Computed values

At the r2SCAN level, interstitial K in orthorhombic MgSiN2 (space group Pna21) shows a change in cell volume induced by one extra potassium atom of 23.2 Å3 and a change in total cell magnetisation on addition of one potassium atom of 0.00 μB. At the r2SCAN level, interstitial K in Lu2Mo3O12 (space group Pbcn) shows a change in cell volume induced by one extra potassium atom of 2.5 Å3 and a change in total cell magnetisation on addition of one potassium atom of 0.96 μB.